First-principles data

CuSi<sub>2</sub>P<sub>3</sub> (Cc, no. 9) was studied in a learned potential, on slabs that it relaxed and DFT didn't, where its mean surface energy γ of the equilibrium morphology (slabs relaxed by ML force field, not by DFT) equals 1.16 J/m², its Wulff area fraction of the main facet family from slabs relaxed with a machine-learning potential but not with DFT equals 19 %, its equilibrium crystal shape (ECS) flatness (slabs relaxed by ML potential, not DFT) equals 1.01, its Wulff shape elongation (MLIP-relaxed slabs, no DFT relaxation) equals 1.08 and its sphericity of the equilibrium crystal shape from slabs relaxed with a machine-learning potential rather than DFT equals 0.95. Within r2SCAN+rVV10, half-Heusler ScPdBi(100) is found to have an E<sub>surf</sub> of 1.3 J/m².